First-principles data

Q: What does r²SCAN give for SiO2/Si(001) rough interface with Al substituted for Si (impurity sheet density 1.69×10¹⁴ cm⁻²) (remark: a nearly equal site gives another shift; an idealized interface; this method failed its lab check)?
A: The segregation energy (from the interior of Si) is -0.93 eV.

Q: What does r2SCAN+rVV10 give for NbAs2 (001)/AlTaO4 (010)?
A: The shortest distance across is 2.06 Å and the interface dipole is 0.60 eV.

Task: estimate the HSE result for ZnSnP2 (110) grown on InP (110) (remark: not checked against measurements).
Answer: valence offset (film less substrate) 0.05 eV and conduction offset (film less substrate) 0.38 eV

Task: estimate the r2SCAN+rVV10 with HSE06 band edges result for RbI (100) grown on rhombohedral LaAlO3 (11-20).
Answer: valence offset (film less substrate) 0.72 eV and conduction offset (film less substrate) 0.08 eV